compound  space group  theory  3p orbital population per K atom (occupied states)  occupied K 3p band center relative to the valence band maximum [eV]  3d orbital population per Fe atom (occupied states)  occupied Fe 3d band center relative to the valence band maximum [eV]  3p orbital population per S atom (occupied states)  occupied S 3p band center relative to the valence band maximum [eV]
Fe5 K7 S10  C2/c, monoclinic  r²SCAN+rVV10  6.0  -13.78  6.3  -3.54  5.1  -2.64